{"compound": "substitutional In on an Hf site near the amorphous HfO2/amorphous InGaZn4O7 interface", "system": "distance to interface 2 = 2.0 Å, in a-HfO2, O coordination number 8", "method": "r²SCAN", "remark": "one site in one model; one charge is only metastable; the glass itself may hold the carrier; includes a wider rearrangement of the stack; involves a charge at which the stack's own anions bond to each other; not converged with the cell's size; the same calculation in HSE06 missed its lab check", "E(+1/0) − E_V, with E_V of amorphous InGaZn4O7 [eV]": -0.11}
{"compound": "interstitial oxygen near the interface between amorphous Al2O3 and the underlying amorphous InGaZn4O7", "system": "on the a-Al2O3 side, 0.1 Å from interface 1, bonds: 2 O at charge +2, 2 Al and 3 Zn at charge -2", "method": "r²SCAN", "remark": "one site in one model; the glass itself may hold the carrier; not converged with the cell's size; its depth differs with its charge; the same calculation in HSE06 missed its lab check", "E(+2/0) − E_V, with E_V of amorphous InGaZn4O7 [eV]": 0.19}